Crystal	Space group	Case	Functional	Remark	Result
gaseous Co(tBu-dad)	-	name: (1,4-di-tert-butyl-1,4-diazabutadiene)cobalt	r2SCAN-D4//ωB97X-D3(BJ)	the doublet is spin-contaminated, so the true gap may differ much; a ground state's spin is unsure	electronic energy difference E(doublet) − E(quartet) 0.04 eV
BuPO3H2 adsorbed on Si(100)-(2×1), with one Cl on each dimer atom	-	coverage 0.42 per nm², reacted: 1 of its O on 1 Si, Cl came loose from the slab, and in the surface 1 Si-Cl bond opened	ωB97M-V//r2SCAN+rVV10	not checked against measurements; other products may be lower	reaction energy for chemisorption from the gas, with reaction at the surface (negative = exothermic) -1.09 eV
monoclinic hafnium oxide	-	interstitial Fe atom (Feᵢ), charge -1, spin 1/2, about C1 symmetry, nucleus: Hf with 7 O at 2.04 to 2.25 Å, 4.43 Å from the atom with the most spin	DD-PBE0 on HSE06 geometries	-	net unpaired spin inside the atomic Voronoi polyhedron 0.005 electrons
amorphous InGaZnO4	-	O atom (bonded to 1 In, 1 Ga and 1 Zn; 3.70 Å from the defect) at interstitial H (charge -1; as a hydroxyl; nearest metals Ga at 2.3 Å, Ga at 2.4 Å, Zn at 2.4 Å, In at 2.6 Å and Zn at 2.7 Å)	LAK on r2SCAN geometries	such values missed their lab check; a learned potential made the glass; it may ionize in a larger cell; metals trap two of the electrons, and in HSE06 such forms are almost never as stable as charge +1; includes a lasting rearrangement of the glass	¹⁷O quadrupole coupling constant (C_Q) 4.02 MHz
Si-terminated hexagonal MoSi₂(10-11) with adsorbed Mo(CH₃NCH₂)	-	-	rev-vdW-DF2	-	net QTAIM charge on the adsorbate -0.51 e; work-function difference between the surface with and without the adsorbate, one adsorbate per 1.07 nm² -0.98 eV; highest adsorbate normal-mode frequency (harmonic approximation) 2976 cm-1
Re7B3	P63mc	r2SCAN structure	PBEsol + Boltzmann transport with a constant mean free path	not checked against measurements	orbital MR (B ⊥ I, Bλ = 100 T nm, three-axis average) 1.9 %; orbital MR (B ⊥ I, Bλ = 1000 T nm, three-axis average) 49 %; longitudinal orbital MR ratio [ρ(B) − ρ(0)]/ρ(0) at Bℓ = 100 T nm, three-axis mean 0.73 %; longitudinal orbital MR ratio [ρ(B) − ρ(0)]/ρ(0) at Bℓ = 1000 T nm, three-axis mean 14 %
SiOCH, modeled as methylated amorphous SiO₂ with 2.8 Si-CH₃ and 1.4 OH per nm²	-	reaction Co(CO)3(NO) → Co(CO)2(NO)* + CO, 1.45 nm² cell	HSE06-D3(BJ)//r2SCAN+rVV10	r2SCAN+rVV10 missed its lab check on barriers; its electronic state is in doubt; one patch of a glass that a learned potential made; the slab may have a lower form	E_TS − E_IS, with the adsorbed state as initial state (IS) 1.43 eV; apparent barrier (transition state vs. separated reactants) 0.86 eV
gas-phase reaction [ZnClI]2 → 2 ZnClI	-	-	ωB97M(2)//PBE0-D3(BJ)	not checked against measurements	ΔH_298K of dissociation 89.4 kJ mol⁻¹
tungsten mononitride	Pm-3m, no. 221	Cu incorporated on the N sublattice (Cu_N), rich limits set by the pure elements or spontaneous vacancies, ignoring other compounds	r²SCAN	not checked against measurements	heat of solution of bulk copper at the W-rich limit 2.44 eV; heat of solution of bulk copper at the N-rich limit 3.40 eV
wurtzite ZnO with Li on 25% of the cation sites and B on 25% of the cation sites	-	stress-free, one quasi-random Zn24Li12B12O48 cell, single domain	PBEsol	not checked against measurements	stiffness matrix element C11 147 GPa; stiffness matrix element C12 70 GPa; stiffness matrix element C13 55 GPa; stiffness matrix element C33 115 GPa; stiffness matrix element C44 39 GPa
hydroxylated MgO(111) with 13.1 bridging OH per nm²	-	reaction OH* + aniline → NHPh* + H2O (surface group's replacement), 0.91 nm² cell	r2SCAN+rVV10	the product isn't quite the equation's	ZPE(separated products) − ZPE(separated reactants) -0.09 eV
non-crystalline Ga-Zn oxide of metal composition Ga:Zn = 1:2	-	Ga atom (neighbours O at 1.89, 1.90, 1.91, 1.96 and 2.12 Å; nearest metal Zn at 2.83 Å), defect-free, quenched sample 1	r²SCAN	not checked against measurements; a learned potential made the glass	Ga 1s binding energy shift in the initial-state approximation, relative to the Ga mean in the pristine film 0.15 eV
β-Si₃N₄(0001) with 6.0 × 10¹⁴ cm⁻² OH and 6.0 × 10¹⁴ cm⁻² NH	-	tetrakis(ethylmethylamido)hafnium adsorbed, 1.50 nm² cell	r2SCAN+rVV10	the slab has a lower form	difference in cell dipole moment, after minus before adsorption (positive if its positive end points outward) 0.75 e Å; shift in the adsorption energy due to zero-point vibrations 0.03 eV; entropy of adsorption in the harmonic approximation at 250 °C and 1 bar -238 J/(mol K)
Cu₄Sc₃Ge₄	Immm, no. 71	r2SCAN structure, axes a < b < c	r²SCAN	-	ρ₀λ product along a (constant mean free path approximation) 22.8 ×10⁻¹⁶ Ω m²; (ρ₀λ)_b, constant mean free path 27.0 ×10⁻¹⁶ Ω m²; ρ₀λ product along c (constant mean free path approximation) 49.3 ×10⁻¹⁶ Ω m²; product of bulk resistivity and electron mean free path ρ_0λ (constant λ, conductivity averaged over directions) 29.6 ×10⁻¹⁶ Ω m²
gas-phase reaction GeCl3(NHMe) → GeHCl3 + HN=CH2	-	-	PBE0-D3(BJ)	not checked against measurements	single-step barrier height in enthalpy at 298 K 309.8 kJ mol⁻¹; single-step entropy of the transition state relative to the reactants at 298 K and 1 bar -13 J/(mol K)
uncovered Mo(110) surface	-	reaction CoCp(CO)2 → Co(C5H5)(CO)* + CO* (dissociative adsorption), 1.12 nm² cell	RPBE//r2SCAN+rVV10	not checked against measurements	adsorption energy before reaction (negative if bound) -2.06 eV; reaction energy relative to the separated reactants -2.25 eV; reaction energy at the most stable site found, from separated reactants to product -2.48 eV
cubic indium phosphide	F-43m, no. 216	Cl incorporated on the P sublattice (Cl_P), charge +2, no free-carrier scattering	PBEsol (partly with r2SCAN force constants) + T-matrix and Boltzmann transport	the same calculation in r2SCAN missed its lab check on dopants that give free carriers; the defect's scattering is probably a little low	defect concentration n_d that lowers κ_L by 10% at 300 K 1.8e+18 cm⁻³; defect concentration n_d that lowers κ_L by 50% at 300 K 3.7e+19 cm⁻³
bare Cu(111) slab	-	reaction C5H7O2* + H2O → Hacac + OH* at a full inhibitor layer of acetylacetone (enol) (bound by Hacac → C5H7O2* + ½ H2; 2.7 per nm²), 1.48 nm² cell	rev-vdW-DF2//r2SCAN+rVV10	r2SCAN+rVV10 missed its lab check on layers' densities and losses; from a constrained structure, not a true saddle; includes a rearrangement of the surface	E_TS − E_IS, with the adsorbed state as initial state (IS) 0.63 eV
pristine NiAl(110)	-	surface Al atom (bonded to 6 Ni and 2 Al, and to N of the adsorbate; 0.3 Å above the adsorbate-free surface's top heavy atom; one of 2 alike) beside intact adsorbed Al(NMe2)3, coverage 1.08 per nm²	PBEsol ΔSCF on r2SCAN+rVV10 geometries	its lab check passed, but had no case like this; its calibration, in a metal, may not carry over	Al 2p3/2 core-level binding energy relative to E_F (calibrated against one experimental peak) 72.73 eV
Si₀.₅Ge₀.₅(100)-(2×1):H (one H per dimer atom)	-	etch step (*Si)Si(OH)3 + H2O(g) + H2O(g) → *SiH + H2O(g) + Si(OH)4(g) (H2O breaking the last Si-Si back bond, with a second H2O as the proton's relay; once the site has reacted with 2 H2O), at the Si that starts bonded to O at 1.63, O at 1.64, O at 1.65 and Si at 2.36 Å, whose 2.36 Å bond breaks, 1.22 nm² cell	HSE06-D3(BJ)//r2SCAN+rVV10 with a ωB97M-V cluster correction	r2SCAN+rVV10 missed its lab check on barriers; may include the relief of strain in an etched pit; one random arrangement of the alloy	E(TS) − E(adsorbed products) 2.06 eV
isolated neutral Al–Bi atom pair	-	lowest electronic state found, relative to the separate atoms	scalar-relativistic Hartree-Fock	not checked against measurements; lacks spin-orbit coupling, which matters here	interaction energy at a separation of 1.6 Å 14.05 eV; interaction energy at a separation of 1.8 Å 6.734 eV; interaction energy at a separation of 2 Å 2.886 eV; interaction energy at a separation of 2.2 Å 0.861 eV; interaction energy at a separation of 2.4 Å 0.025 eV
a-InGaZnO (In:Ga:Zn = 3:2:1)	-	O atom (bonded to 1 In, 1 Ga and 1 Zn; 3.07 Å from the defect) at an O vacancy holding one H (charge +1; as H on metal; the missing O was bonded to 3 In and 1 Ga; nearest metals In at 1.9 Å, In at 2.2 Å, In at 2.6 Å, Ga at 2.7 Å and In at 3.8 Å)	LAK on r2SCAN geometries	such values missed their lab check; a learned potential made the glass	¹⁷O quadrupole coupling constant (C_Q) 5.05 MHz
180° DW on (110) in tetragonal KNbO₃	-	at -2% biaxial strain across the polar axis	r2SCAN+rVV10	not checked against measurements	theoretical energy band gap (of a single domain, on the supercell's k-mesh) 2.15 eV; theoretical energy band gap (with the walls, on the supercell's k-mesh) 2.14 eV; valence band maximum relative to that of a single domain 0.00 eV; conduction band minimum relative to that of a single domain -0.01 eV
non-crystalline In-Ga oxide of metal composition In:Ga = 1:5	-	O atom (neighbours Ga at 1.87 Å (which has 4 O), Ga at 1.87 Å (4 O), Ga at 1.92 Å (3 O); 3.24 Å from the defect) at an O vacancy (charge +1; the missing O was bonded to 3 Ga; nearest metals Ga at 1.7 Å, Ga at 2.7 Å, Ga at 2.7 Å, Ga at 3.2 Å and Ga at 3.3 Å)	HSE06 on r2SCAN geometries	not checked against measurements; a learned potential made the glass; this form is never the stable one in HSE06	isotropic ¹⁷O hyperfine constant a_iso -69.6 MHz; ¹⁷O hyperfine principal value (smallest in magnitude) -61.2 MHz; principal ¹⁷O hyperfine coupling constant of intermediate magnitude -61.3 MHz; largest-magnitude ¹⁷O A-tensor principal component -86.2 MHz
reaction [Ga(H₂O)₆]³⁺ + C₃H₅NO₂S²⁻ ⇌ [Ga(C₃H₅NO₂S)(H₂O)₃]⁺ + 3 H₂O in aqueous solution	-	ligand, in any protonation state: L-cysteinate	PBE0-D3(BJ)/SMD//B3LYP-D4 with 12 explicit outer waters	the same calculation in ωB97M-V/SMD missed its lab check; the method's mean absolute error on like measurements is 2.2 log units	log₁₀ K_bind (25 °C) 17.5
amorphous Al₂O₃ surface bearing 7.2 OH groups per nm²	-	reaction O-H* + Mo(cht)(CO)3 → O-Mo(CO)3(cht·H)* (Mo(cht)(CO)3 = tricarbonyl(cycloheptatriene)molybdenum), 1.11 nm² cell	ωB97M-V//r2SCAN+rVV10	not checked against measurements; includes a surface proton's move; one patch of a glass that a learned potential made; the slab has a lower form	energy of the adsorbed products relative to the separated reactants, with surface annealing -0.37 eV
the first transition state in the aqueous cleavage of the Ga-As bond of Ga(OH)2(H2O)-AsH2 (a cluster model of GaAs) by water	-	6 further explicit waters, in pure water, hydrolysis; at this point: H transfer	B3LYP-D4/C-PCM	-	Ga–As(leaving group) distance 2.445 Å; absolute value of the imaginary frequency 1017 cm-1
gas-phase reaction HfCl3(StBu) → HfCl3(SH) + Me2C=CH2	-	-	r2SCAN-D4//PBE0-D3(BJ)	not checked against measurements	reaction enthalpy at 298 K 77.6 kJ mol⁻¹
amorphous In-Ga-Zn oxide (In:Ga:Zn = 5:1:3)	-	In atom (with a share of the trapped electrons; neighbours O at 2.11, 2.20, 2.20, 2.22 and 2.49 Å; nearest metal In at 2.84 Å; 2.12 Å from the defect) at an O vacancy (charge 0; the missing O was bonded to 3 In and 1 Ga; nearest metals In at 2.0 Å, In at 2.1 Å, In at 2.3 Å, Ga at 2.6 Å and In at 3.5 Å)	LAK ΔSCF on r2SCAN geometries	not checked against measurements; a learned potential made the glass; it may ionize in a larger cell	In 3d binding energy relative to the average for indium in the defect-free film -0.40 eV
an isolated pair of neutral Al and Hf atoms	-	lowest electronic state found, relative to the separate atoms	scalar-relativistic CCSD(T)	not checked against measurements	interaction energy at a separation of 0.7 Å 426.8 eV; interaction energy at a separation of 0.8 Å 267.0 eV
shorted metal-insulator-metal capacitor with RuAl(110) electrodes and a wurtzite AlN(0001) dielectric	-	8 cation planes thick, CsCl-type RuAl strained to fit the film, abrupt single-domain model	TASK on r2SCAN+rVV10 geometries	the same calculation in HSE06 missed its lab check; the electrode is strained by up to 6.2%; an electrode reconstructed	electron Schottky barrier height with polarization pointing away from the interface 3.42 eV; n-type Schottky barrier with polarisation pointing towards the interface 3.84 eV; depth of the valence-band maximum below the electrode Fermi level (P away from the interface) 2.59 eV; Schottky barrier for holes Φ_Bp (P toward the contact) 2.18 eV
non-crystalline In-Zn oxide of metal composition In:Zn = 2:1	-	Zn atom (bonded to 4 O; 3.98 Å from the defect) at an O vacancy (charge +2; the missing O was bonded to 3 In and 1 Zn; nearest metals In at 2.1 Å, In at 2.2 Å, Zn at 2.3 Å, In at 2.7 Å and Zn at 3.2 Å)	HSE06 on r2SCAN geometries	such values missed their lab check; a learned potential made the glass; includes a lasting rearrangement of the glass	⁶⁷Zn NQCC (C_Q) 32.4 MHz